First-principles data

When the band of the O-H stretch of hydrogen-bonded OH bonded to Si (the lower in wavenumber of 2 such; one mode per cell) at the reacting site before the step O-H* + O-MoCl4* → (O)2MoCl3* + HCl (earlier: MoCl5 binds at O-H and loses Cl as HCl) on amorphous SiO2 with a surface OH density of 4.1 nm⁻² (1.5 nm² cell) is calculated with DFT-PBEsol (remark: one small patch, and a learned potential made the glass), the average length of the stretching bonds is 0.991 Å.
When the band of the C-C stretch of CH bonded to two C and Ru (mixed with the bend of CH bonded to two C and Ru; 2 modes per cell) at the reacting site after the step N-H* + Ru(EtCp)(dmpd) → N-Ru(EtCp)* + Hdmpd (dmpd = 2,4-dimethylpentadienyl) on β-Si3N4(0001) covered with NH2 (6.0 nm⁻²) and NH (6.0 nm⁻²) (1.5 nm² cell) is calculated with rev-vdW-DF2 (remark: the product may have lower forms), the average length of the stretching bonds is 1.442 Å.
We ran r2SCAN+rVV10 on the band of the Si-Cl stretch of Cl bonded to Si (one mode per cell) at the reacting site after the step SiH3Cl(g) → SiH2Cl* + H* (at the two atoms of one dimer (bare Si and bare Ge)) on clean Si(001)-2×1 (2.4 nm² cell) (remark: the product may have lower forms) and found that its average length of the stretching bonds is 2.068 Å and its bond-parallel Cartesian force constant k_∥ between the two bonded atoms is 13.8 eV/Å².